Simulation summary

Task: estimate the r²SCAN+U+rVV10 result for CuO (space group C2/c).
Answer: maximum magnetic moment on an individual atom 0.65 μ_B, μ_0M_s 0.00 T and energy change from FM to the most stable non-FM ordering -70.4 meV per magnetic atom
Measurements on CuO (phase not stated) find an ordered moment of 0.68 μB (for Cu, very low temperature).

Task: estimate the DFT-r2SCAN result for NbCo (space group Pm-3m).
Answer: maximum magnetic moment on an individual atom 1.71 μ_B, μ_0M_s 0.74 T, magnitude of the spin polarization at the Fermi level 25 % and energy change from FM to the most stable non-FM ordering 56.5 meV per magnetic atom

Task: estimate the r²SCAN+rVV10 result for HgMnTe (space group P4/nmm).
Answer: maximum magnetic moment on an individual atom 4.15 μ_B, μ_0M_s 0.00 T and energy change from FM to the most stable non-FM ordering -370 meV per magnetic atom

Task: estimate the r²SCAN+U result for Cr3WO6 (space group R3).
Answer: maximum magnetic moment on an individual atom 2.50 μ_B, μ_0M_s 0.00 T and energy change from FM to the most stable non-FM ordering -110 meV per magnetic atom

Task: estimate the r²SCAN+U+rVV10 result for PrCu3ScTc3O12 (space group R-3) (remark: 4f moments left out).
Answer: maximum magnetic moment on an individual atom 1.59 μ_B, μ_0M_s 0.32 T and energy change from FM to the most stable non-FM ordering -171 meV per magnetic atom

Task: estimate the r²SCAN+U result for SrCuMn2O5 (space group P212121).
Answer: maximum magnetic moment on an individual atom 3.21 μ_B, μ_0M_s 0.00 T and energy change from FM to the most stable non-FM ordering -30 meV per magnetic atom

Q: What does r²SCAN+U give for zircon-type HoCrO4 (remark: 4f moments left out)?
A: The maximum magnetic moment on an individual atom is 0.80 μ_B, the μ_0M_s is 0.15 T and the energy change from FM to the most stable non-FM ordering is 5 meV per magnetic atom.

Q: What does r²SCAN+U give for Lu2NiO4 (space group P-1)?
A: The maximum magnetic moment on an individual atom is 1.68 μ_B, the μ_0M_s is 0.00 T and the energy change from FM to the most stable non-FM ordering is -34 meV per magnetic atom.